| compound | space group | method | CBM effective mass [m₀] |
|---|---|---|---|
| HgGeWO6 | P312 | r2SCAN | 0.63 |
| BaNdGaO4 | #19 | r2SCAN | 0.92 |